Q: What does LDA + Landauer transport give for Mn at the (10-12)[1-210] symmetric tilt boundary in hexagonal close-packed Ru (substituting for Ru, 5.84 solute atoms per nm²) (remark: the same calculation in r2SCAN missed its lab check on pure metals' clean boundaries; the functionals differ widely on the added resistance; what a magnetic solute adds depends strongly on the functional; the functionals differ on the solute's moment; may not be converged; its magnetic state is unsure)?
A: The impurity-induced excess boundary resistance (resistance × area) is -0.040 fΩ m², the ASR (area-specific resistance) is 0.499 fΩ m², the R̄ is 46.5 % and the Landauer–Büttiker conductance per unit area is 0.9312 ×10¹⁵ S/m².

Task: estimate the r²SCAN + Landauer transport result for Ag at the Σ27 (115)[1-10] symmetric tilt grain boundary in fcc Cu (substituting for Cu, 3.01 solute atoms per nm²) (remark: this method missed its lab check on pure metals' clean boundaries; may depend on the cell's size; may not be converged).
Answer: impurity-induced excess boundary resistance (resistance × area) 0.015 fΩ m², ASR (area-specific resistance) 0.137 fΩ m², R̄ 13.4 % and Landauer–Büttiker conductance per unit area 0.9784 ×10¹⁵ S/m²

Task: estimate the r²SCAN + Landauer transport result for Zn at the Σ3 (111)[1-10] symmetric tilt grain boundary in bcc Mo (substituting for Mo, 5.82 solute atoms per nm²) (remark: this method missed its lab check on pure metals' clean boundaries; the solute changed the boundary's structure; the functionals differ widely on the added resistance; may not be converged; the boundary changed form in its last relaxation).
Answer: impurity-induced excess boundary resistance (resistance × area) 0.065 fΩ m², ASR (area-specific resistance) 0.852 fΩ m², R̄ 50.8 % and Landauer–Büttiker conductance per unit area 0.5962 ×10¹⁵ S/m²

Task: estimate the r²SCAN + Landauer transport result for P at the Σ3(111)[1-10] coherent twin boundary in fcc Rh (substituting for Rh, 5.33 solute atoms per nm²) (remark: this method missed its lab check on pure metals' clean boundaries; may not be converged).
Answer: impurity-induced excess boundary resistance (resistance × area) 0.256 fΩ m², ASR (area-specific resistance) 0.329 fΩ m², R̄ 42.2 % and Landauer–Büttiker conductance per unit area 1.282 ×10¹⁵ S/m²